First-principles data

LC-ωPBE-D3(BJ)/SMD//B3LYP-D4 run on aqueous Ga–N hydrolysis (cluster: Ga(OH)2(H2O)-NHGa(OH)2(H2O), model for: GaN, reagent: H2O, assisting species: NH3), 3 further explicit waters, etchant at 1 mol/L, hydrolysis (remark: this method missed its lab check; the metal has fewer neighbors than in many solids, so may react far more easily than its film; the metal may hold too few waters; ωB97M-V's barriers on metals are below measured ones; forms with a further bridge, which can be much lower, were left out) finished: Gibbs energy barrier at 25 °C (largest rise from the reactants or any minimum reached first) = 70.2 kJ/mol, log10 of the Eyring rate per bond in s⁻¹ (25 °C, 1 mol/L of etchant) = 0.5
r2SCAN run on Ru2Si (Pnma), off-center N on Si's site (remark: not checked against measurements) finished: formation energy relative to that of N's most stable site (extreme Ru-rich limit, where a native defect costs no energy) = 0.39 eV, formation energy relative to that of N's most stable site (extreme Si-rich limit, where a native defect costs no energy) = 1.77 eV, formation energy relative to that of N's most stable site (chemical potentials midway between their two extremes) = 1.08 eV
rev-vdW-DF2 run on bilayer van der Waals heterostructure of PtS2 on HfS2 in the antiparallel AbC AcB configuration, sites lettered from the bottom, anions in capitals, strained to a common lattice (remark: not checked against measurements) finished: valence band maximum relative to the vacuum above = -6.395 eV, conduction band minimum relative to the vacuum above = -5.459 eV
rev-vdW-DF2 on r2SCAN+rVV10 geometries run on amorphous HfO2, reaction Hf-O + NH3 → Hf-NH2 + H-O of one molecule with one Hf-O bond, at one 3.55 Å bond picked for a low transition state, with the attacked Hf bonded to 6 O, and the leaving O to 3 Hf at angles of 85°, 95° and 126° to the bond (remark: the same calculation in r2SCAN+rVV10 missed its lab check on reaction energies; a learned potential made the glass; other bonds change too; the search is unsure in glasses with a metal; the attacked bond doesn't fully break; counted from a lower form of the glass) finished: reaction energy (from the free gas and the empty glass, negative if favourable) = 0.48 eV
r2SCAN on r2SCAN+rVV10 geometries run on Y in place of Hf paired with a vacancy of O at the head-to-tail 90° domain wall on (011) in polar orthorhombic (Pca21) HfO2, a twin that exchanges b and c, by the operation (a,c,b), charge +1, defect at (0.5, 0, 0.5) and (0.25, -0.25, 0.75) of the non-polar parent's cell, 3-fold O site, one defect per 74 Å² of wall, wall moving with oxygen staying in its cation tetrahedron (remark: not checked against measurements) finished: barrier for the same area of wall without the defect = 0.064 eV
DD-PBE0 run on V_O in a-In-Ga-Zn-O (In:Ga:Zn = 3:1:1), mean over sites (remark: a learned potential made the glass; not checked against measurements; leaves out sites that trap nothing, so probably too deep for the whole film; some of its traps are shallow in r2SCAN, and may ionise in a larger cell) finished: transition level below conduction band (+2/0) = 0.02 eV, transition level below conduction band (+2/0, after any downhill hop at each charge) = -0.16 eV, transition level below conduction band (+2/0, with both charges kept at one site) = 0.09 eV
RPBE//r2SCAN+rVV10 run on Si0.5Ge0.5(100)-(2×1), with one H on each dimer atom, reaction Si-H* + ZnEt2 → Si-ZnEt* + C2H6 (ligand exchange on a hydrogen-ended surface), 1.22 nm² cell (remark: not checked against measurements; one random arrangement of the alloy) finished: adsorption energy before reaction (negative if bound) = 0.46 eV, reaction energy (from the separated reactants to the separated products) = -0.87 eV, reaction energy (from the separated reactants to the adsorbed products, before desorption) = -0.58 eV, desorption energy of the gaseous product = -0.29 eV
DD-r2SCAN run on c-Si, Au interstitial defect (Au_i), net spin 1 μB at charge 0 and 0 μB at charge -1, in a metastable form at charge 0 (remark: one charge is never the lowest (negative U); one vibration describes it poorly; such values missed their lab check) finished: Huang Rhys factor (charge 0, from the geometry of charge -1) = 43, effective phonon energy (charge 0, along the 0/-1 configuration coordinate) = 10 meV, effective phonon energy (charge -1, along the 0/-1 configuration coordinate) = 12 meV
RPBE ΔSCF on r2SCAN+rVV10 geometries run on H/Ru(0001) (1 ML, fcc hollow), C atom (in C11H24HfN3, which has no bond to the surface; bonded to 3 H and N; 7.1 Å above the adsorbate-free surface's top heavy atom; one of 5 alike) of reacted HfCp(NMe2)3 (turned into C11H24HfN3 (with H from the slab, with no bond to the surface)), coverage 0.99 per nm² (remark: its lab check passed, but had no case like this; other products may be lower; the hole is probably overscreened in this small cell; a charge-transfer final state, so the main line may lie higher) finished: core-level C 1s binding energy (from the Fermi level, calibrated to one measured line) = 287.07 eV
PBEsol + Landauer transport run on C solute in an interstitial site of the asymmetric Σ17 (61.9°) (1 -5 5)/(-7 -1 1) grain boundary of bcc Mo, site ranked 2 of 64 from the most stable by a learned potential, 0.71 solute atoms per nm² (remark: the same calculation in r2SCAN missed its lab check on pure metals' clean boundaries) finished: specific resistance added to the clean boundary's = -0.011 fΩ m², specific resistance = 0.887 fΩ m², mean electron reflection probability (incident from the (1 -5 5) grain) = 51.3 %, mean electron reflection probability (incident from the (-7 -1 1) grain) = 53.7 %, Landauer conductance per area = 0.5912 ×10¹⁵ S/m²
r2SCAN with HSE06 band edges + a polaron self-interaction correction run on tetragonal perovskite PbTiO3, Ta incorporated on the Pb sublattice (TaPb) finished: zero phonon line (hole capture at charge +2) = 2.58 eV, relaxation energy (hole capture at charge +2) = 0.58 eV, mean phonon energy (hole capture at charge +2) = 71 meV, lower bound on the Huang Rhys factor (hole capture at charge +2) = 8.2, classical barrier to nonradiative capture (hole capture at charge +2) = 1.70 eV, emission width at 300 K (hole capture at charge +2) = 0.51 eV
TASK on r2SCAN geometries run on InGaZnO4 (R3m) with Se on 2.78% of the O sites (1.4×10²¹ cm⁻³), crystal with Ga and Zn in separate layers, periodic array of neutral dopants, site beside 1 Ga and 3 Zn, at the undoped r2SCAN lattice, site symmetry m, no spin-orbit coupling (remark: not checked against measurements; another form is close in energy, and other methods may prefer it) finished: number of free carriers per dopant in the host's bands = 0.00
ωB97X-D3(BJ) run on gaseous InCl(NH2)2⁻, doublet, anion of: diamidochloroindium finished: Hirshfeld charge on the In atom = 0.21 e, Hirshfeld charge on the Cl atom = -0.49 e, least positive Hirshfeld charge on one amido ligand = -0.37 e, most positive Hirshfeld charge on one amido ligand = -0.35 e, Hirshfeld spin population on the In atom = 0.69, Hirshfeld spin population on the Cl atom = 0.07
PBE0-D3(BJ)/SMD//B3LYP-D4 run on breaking of the In-O bond in a cluster model of In2O3, In(OH)F(H2O)-OIn(OH)2(H2O), on reaction with HCl in the aqueous phase, 3 further explicit waters, etchant at 1 mol/L, its parts already together, a path on which the metal first binds the new group (remark: this method missed its lab check; the change with temperature is unreliable; the metal has fewer neighbors than in many solids, so may react far more easily than its film; the metal may hold too few waters; ωB97M-V's barriers on metals are below measured ones; forms with a further bridge, which can be much lower, were left out) finished: log10 of the Eyring rate per bond in s⁻¹ (80 °C, 1 mol/L of preassociated etchant) = 6.9
r2SCAN+rVV10 on r2SCAN geometries run on Ba_i in CDO (SiCOH), CH3/Si = 2/3, Fermi level at mid-gap (remark: not checked against measurements; the glass is a bond-switching model) finished: most stable charge state = 2 e
RPBE//rev-vdW-DF2 run on reaction Ir(EtCp)(chd)* → Ir(EtCp)* + chd* on Ir(111), chd: 1,3-cyclohexadiene (remark: this method puts whole depositions too far uphill) finished: reaction energy (each species adsorbed separately) = -2.37 eV